Q: What does GGA-PBEsol give for interstitial B at the Σ11 (113)[1-10] symmetric tilt grain boundary in L12 Al3Sc (0.9 solute atoms per nm²) (remark: not checked against measurements)?
A: The energy of segregation from the same kind of site in bulk Al$_3$Sc to the most stable site (negative if bound) is -1.48 eV.